Calculated properties

Formula  Space group  Functional  Result
Ta3Mn  P4/mmm  DFT-r2SCAN  principal EFG component Vzz at the Mn site -2.33 ×10²¹ V/m²; quadrupole asymmetry parameter for manganese 0.00; unsigned quadrupole coupling constant (QCC) of Mn 18.6 MHz; max. NQR freq. (Mn) 5.57 MHz
Sr2Zn4Ga3Ge  No. 115  DFT-r2SCAN  ε′(633 nm) -1.3; imaginary part of the dielectric constant at a wavelength of 633 nm 13
BaPd2SnSe4  No. 121  r2SCAN+rVV10  density of states at the Fermi level 0.19 per eV per atom
K3NaOs2O9  No. 194  DFT-r2SCAN  Drude plasma frequency 0.37 eV; RMS Fermi velocity 0.96 ×10⁵ m/s; electrical resistivity times electron MFP 383 ×10⁻¹⁶ Ω m²; min. plasma freq. 0.24 eV; largest principal value of ωp 0.54 eV; electrical resistivity times electron mean free path (ρ·λ) for transport along the best axis 204 ×10⁻¹⁶ Ω m²